First-principles data

| formula | symmetry | method | total magnetic moment per atom [μ_B/atom] |
|---|---|---|---|
| monoclinic Ba2 F7 Y1 | C2/c | r2SCAN0 | 0.0 |
| SiSe2 | P21/c | r2SCAN+D4 | 0.0 |
| monoclinic Ge3 Mg2 O8 | C2/m | r2SCANh | 0.0 |
| Mg5Ag4Bi | P4/mmm | r²SCAN | 0.0 |
| orthorhombic Mn1 Ni5 | Cmmm | OFR2 | 1.1 |
| tetragonal Ba1 Bi2 O1 Sr3 | I4mm | r2SCAN+rVV10 | 0.0 |
| Hg2Tl7 | C2/m | r²SCAN | 0.0 |
| rhombohedral O12 Sc6 Te1 | R-3 | r²SCAN | 0.0 |
| triclinic Ge3 Te4 | P1 | r²SCAN | 0.0 |
| orthorhombic Al1 P3 Si1 | Pnma | r2SCANh | 0.0 |
| ScIn2 | Cmmm | r²SCAN | 0.0 |
| cubic In2 O1 Y6 | Fm-3m | PBEsol | 0.0 |
| HgCdS2 | P3m1 | r2SCAN+rVV10 | 0.0 |
| rhombohedral Mg1 Ni4 O8 | R3m | r2SCAN+U | 0.0 |
| tetragonal Al2 Cu1 P1 Se2 | I-4m2 | HSE06 | 0.0 |
| hexagonal Co3 In1 Sn2 | P6/mmm | r2SCAN+rVV10 | 0.0 |